Simulation summary

| compound | space group | functional | remark | result |
|---|---|---|---|---|
| Y3Au7Sn3 | P63/m, No. 176 | DFT-r2SCAN | - | elastic constant (C11) 136 GPa; elastic constant (C12) 101 GPa; elastic constant (C13) 69.6 GPa; elastic constant (C33) 118 GPa; elastic constant (C44) 30.2 GPa |
| BaCaPdGa | R3m, No. 160 | r2SCAN+rVV10 | - | elastic constant (C11) 45.1 GPa; elastic constant (C12) 36.0 GPa; elastic constant (C13) 12.8 GPa; elastic constant (C33) 22.3 GPa; elastic constant (C44) 5.1 GPa; elastic constant (C14) 2.8 GPa |
| O3-potassium chromite | - | r2SCAN+U | - | elastic constant (C11) 269 GPa; elastic constant (C12) 68.8 GPa; elastic constant (C13) 59.6 GPa; elastic constant (C33) 248 GPa; elastic constant (C44) 63.5 GPa; elastic constant (C14) 20.4 GPa |
| Co5Ni3 | Cmmm, No. 65 | DFT-r2SCAN | - | elastic constant (C11) 251 GPa; elastic constant (C12) 170 GPa; elastic constant (C13) 233 GPa; elastic constant (C22) 318 GPa; elastic constant (C23) 170 GPa; elastic constant (C33) 255 GPa |
| C18H22N4O6 | P-1, No. 2 | r2SCAN+rVV10 | - | elastic constant (C44) 14.6 GPa; elastic constant (C55) 9.2 GPa; elastic constant (C66) 3.6 GPa; elastic constant (C14) 3.1 GPa; elastic constant (C15) -1.5 GPa; elastic constant (C16) -0.5 GPa |
| C20H22O6 | C2, No. 5 | r2SCAN+rVV10 | - | elastic constant (C11) 20.6 GPa; elastic constant (C12) 12.7 GPa; elastic constant (C13) 14.0 GPa; elastic constant (C22) 23.2 GPa; elastic constant (C23) 11.9 GPa; elastic constant (C33) 16.8 GPa |
| Ca2Au7In | P-4m2 | DFT-r2SCAN | elastically unstable | elastic constant (C11) 89.5 GPa; elastic constant (C12) 91.5 GPa; elastic constant (C13) 79.4 GPa; elastic constant (C33) 150 GPa; elastic constant (C44) 22.5 GPa; elastic constant (C66) 35.4 GPa |
| CsWO2F3 | Imma, No. 74 | DFT-r2SCAN | - | elastic constant (C44) 1.8 GPa; elastic constant (C55) 15.4 GPa; elastic constant (C66) 7.5 GPa |
| La4Mo2O11 | P42/n, No. 86 | r2SCAN+U | - | elastic constant (C11) 223 GPa; elastic constant (C12) 79.8 GPa; elastic constant (C13) 93.4 GPa; elastic constant (C33) 218 GPa; elastic constant (C44) 57.6 GPa; elastic constant (C66) 49.9 GPa |
| Tl4ZrS4 | P-1, No. 2 | r2SCAN+rVV10 | - | elastic constant (C44) 12.9 GPa; elastic constant (C55) 11.1 GPa; elastic constant (C66) 13.7 GPa; elastic constant (C14) -0.9 GPa; elastic constant (C15) -0.2 GPa; elastic constant (C16) 6.5 GPa |
| CsEuSiS4 | P212121, No. 19 | r2SCAN+rVV10 | - | elastic constant (C44) 11.1 GPa; elastic constant (C55) 7.3 GPa; elastic constant (C66) 14.7 GPa |
| Ca2PdAl3 | P63/mmc, No. 194 | DFT-r2SCAN | - | elastic constant (C11) 137 GPa; elastic constant (C12) 34.9 GPa; elastic constant (C13) 40.1 GPa; elastic constant (C33) 156 GPa; elastic constant (C44) 52.1 GPa |
| silicon phosphide (SiP) | R3m, No. 160 | r2SCAN+rVV10 | - | elastic constant (C11) 188 GPa; elastic constant (C12) 36.0 GPa; elastic constant (C13) 9.3 GPa; elastic constant (C33) 30.8 GPa; elastic constant (C44) 11.3 GPa; elastic constant (C14) 3.3 GPa |
| MgFeSiO4 | Pnma | r2SCAN+U | - | elastic constant (C11) 198 GPa; elastic constant (C12) 82.5 GPa; elastic constant (C13) 85.9 GPa; elastic constant (C22) 223 GPa; elastic constant (C23) 85.7 GPa; elastic constant (C33) 307 GPa |
| Ta2O3(SeO4)2 | R-3m, No. 166 | r2SCAN+rVV10 | - | elastic constant (C11) 199 GPa; elastic constant (C12) 69.8 GPa; elastic constant (C13) 36.0 GPa; elastic constant (C33) 53.9 GPa; elastic constant (C44) 41.4 GPa; elastic constant (C14) 13.2 GPa |
| Cs2RbK2CuSb2 | R-3m, No. 166 | r2SCAN+rVV10 | - | elastic constant (C11) 34.8 GPa; elastic constant (C12) 11.9 GPa; elastic constant (C13) 4.1 GPa; elastic constant (C33) 47.7 GPa; elastic constant (C44) 6.6 GPa; elastic constant (C14) 4.7 GPa |
| cubic aluminum nitride | F-43m, No. 216 | DFT-r2SCAN | - | elastic constant (C11) 308 GPa; elastic constant (C12) 162 GPa; elastic constant (C44) 196 GPa |
| Ca2Rh3Bi | R-3m, No. 166 | DFT-r2SCAN | - | elastic constant (C11) 171 GPa; elastic constant (C12) 61.9 GPa; elastic constant (C13) 82.5 GPa; elastic constant (C33) 205 GPa; elastic constant (C44) 35.8 GPa; elastic constant (C14) 13.9 GPa |
| Ca3Au2Sb | P-3m1, No. 164 | DFT-r2SCAN | - | elastic constant (C11) 85.3 GPa; elastic constant (C12) 36.4 GPa; elastic constant (C13) 33.0 GPa; elastic constant (C33) 48.9 GPa; elastic constant (C44) 23.7 GPa; elastic constant (C14) -1.0 GPa |
| MnCo2InC | P4/mmm, No. 123 | DFT-r2SCAN | - | elastic constant (C11) 263 GPa; elastic constant (C12) 112 GPa; elastic constant (C13) 56.0 GPa; elastic constant (C33) 278 GPa; elastic constant (C44) 65.5 GPa; elastic constant (C66) 83.5 GPa |
| Y2MgZr3N6 | C2/m | DFT-r2SCAN | - | elastic constant (C44) 156 GPa; elastic constant (C55) 148 GPa; elastic constant (C66) 146 GPa; elastic constant (C15) 4.6 GPa; elastic constant (C25) 0.6 GPa; elastic constant (C35) 1.5 GPa |
| C2H12F6N2O6P2U2 | P-1, No. 2 | r2SCAN+rVV10 | - | elastic constant (C45) -1.5 GPa; elastic constant (C46) -1.4 GPa; elastic constant (C56) -6.1 GPa |
| Ag4ScF7 | C2/m | DFT-r2SCAN | elastically unstable | elastic constant (C46) 8.2 GPa |
| Ba8In8O19 | Cm | DFT-r2SCAN | - | elastic constant (C11) 147 GPa; elastic constant (C12) 77.7 GPa; elastic constant (C13) 68.4 GPa; elastic constant (C22) 131 GPa; elastic constant (C23) 70.4 GPa; elastic constant (C33) 156 GPa |